Computed values

Task: estimate the r2SCAN+rVV10 result for an antipolar o-HfO2 (100) film (Pbca, freestanding, 6 cation layers thick) (indices based on a 10.0 × 5.2 × 5.0 Å unit cell, 2×1 in-plane supercell, no adsorbates) (remark: not checked against measurements; the k-mesh can miss a band edge).
Answer: electron affinity (from the bulk band edge, mean of both faces) 3.76 eV